Computed values

crystal & space group & case & method & remark & result \\
\hline
wurtzite BeO & P6$_3$mc & boron-for-oxygen substitution (BO), charge state -3, free-carrier scattering neglected, defect concentration 1 × 10²⁰ cm⁻³, directionally averaged & HSE06 (partly with r2SCAN force constants) + T-matrix and Boltzmann transport & the same calculation in r2SCAN missed its lab check on dopants that give free carriers; the defect's scattering is probably a little low & lattice contribution to thermal conductivity at room temperature including boundary scattering with L$_b$ = 20 nm 36.6 W/m·K; lattice contribution to thermal conductivity at room temperature including boundary scattering with L$_b$ = 100 nm 69.0 W/m·K; lattice contribution to thermal conductivity at room temperature including boundary scattering with L$_b$ = 1000 nm 109 W/m·K \\
hydroxyl-covered (0001) face of alpha-Al$_2$O$_3$ bearing 15.3 bridged OH groups per square nanometre & - & surface O atom (bonded to 2 Al, and to Zr of the adsorbate; accepting an H bond from O; level with the adsorbate-free surface's top heavy atom) beside the adsorbed product of the step O-H* + Zr(NEtMe)4 → O-Zr(NEtMe)3* + HNEtMe, θ = 0.73 nm⁻² & r2SCAN ΔSCF on r2SCAN+rVV10 geometries & its lab check passed, but had no case like this; the product may have lower forms & O 1s BE (vs. E$_{vac}$ of the adsorbate-free surface, one-point calibration to experiment) 533.33 eV; O 1s core-level shift with respect to the substrate line -0.91 eV; O 1s initial-state shift vs. the substrate line -0.68 eV; core-hole screening contribution to the O 1s BE shift relative to the substrate signal -0.23 eV \\
non-crystalline In–Ga–Zn oxide with [In]:[Ga]:[Zn] = 3:2:1 & - & O atom (bonded to 3 In and 2 Zn; 3.55 Å from the defect) at interstitial H (charge +1; as a hydroxyl; nearest metals In at 2.3 Å, In at 2.5 Å, In at 2.6 Å, Zn at 2.7 Å and In at 2.8 Å) & HSE06 on r2SCAN geometries & such values missed their lab check; a learned potential made the glass; the sign means little, as η is near 1 & oxygen-17 quadrupolar coupling C_Q 1.16 MHz \\
bare β-Ga2O3(010) & - & Mo atom (bonded to 2 O and 2 Cl, and to 2 O of the surface) of intact adsorbed MoO2Cl2, coverage 0.73 per nm² & r2SCAN on r2SCAN+rVV10 geometries & the surface is metastable, as it has a lower form; at best metastable, as a reacted form is lower; less sure, as electrons probably drifted into a level that the hole pulls down & net Bader charge of the core-ionized molybdenum atom, core-hole charge included 2.31 e; increase in the adsorbate's Bader electron population with the core hole (an overestimate of the charge transfer) 0.67 \\
bond-breaking step N$_2$H$_4$* → NH$_2$NH* + hydrogen adatom on ruthenium (0001) with a preadsorbed CH$_2$CHCHCH$_2$ density of 2.0 nm⁻² & - & in-plane cell area 1.02 nm² & harmonic transition-state theory on optB88-vdW//rev-vdW-DF2 & the same calculation in rev-vdW-DF2 missed its lab check on clean surfaces' barriers & log10 k$_{fwd}$ (s⁻¹) at 200 °C 7.2; log10 k$_{fwd}$ (s⁻¹) at 300 °C 8.3; log10 k$_{fwd}$ (s⁻¹) at 400 °C 9.1; lg(k$_{rev}$/s⁻¹) at 300 °C, site-normalised, unit coverages 1.4 \\
rock-salt MgO & - & lithium-for-magnesium substitution (LiMg), charge state -1 & r2SCAN + T-matrix & not checked against measurements; the defect's scattering is probably a little low; a charged defect's resonance can depend on the cell's size & lowest resonance frequency of phonon scattering from scattering phase shifts, sharp and broad resonances alike 13 THz \\
reaction in which H$_2$O$_2$ oxidizes the Si-Si bond of the silicon model cluster Si(SiH$_3$)F$_2$-SiH$_3$ in water & - & 2 extra explicit H2O, [etchant] = 1 M, multistep oxidation pathway & ωB97M-V/C-PCM//B3LYP-D4 & this method missed its lab check & maximum Gibbs energy rise from the reactants or any minimum to a later transition state at 25 °C 81.5 kJ/mol; log10 of the Eyring rate constant per bond (s⁻¹) at 25 °C and 1 M etchant -1.5 \\
normal Si-O bond in the near-interface region of SiO$_2$ on the polar faces of 4H-SiC (interface model 3) & - & 0.2 Å into the amorphous SiO2 from interface 1, the Si face, (0001), of 4H-SiC against SiO2, total charge 0, reaction: Si-O + NH3 → Si-NH2 + H-O & HISS & one path at one site in one model; the bonds that change differ from those named; not checked against measurements & IS energy referenced to the separated reactants, neutral site and gas-phase NH$_3$ -0.38 eV; saddle-point energy relative to the neutral site and NH$_3$ at infinite separation 1.84 eV; energy of the reaction-path end point relative to the neutral site and NH$_3$ at infinite separation 0.66 eV \\